## intermetallic CuHgAl₄ [P4/mmm]
PET-OMat-S (machine-learned potential) results
highest Gamma-point phonon wavenumber of the calculated cell: 302.7 cm⁻¹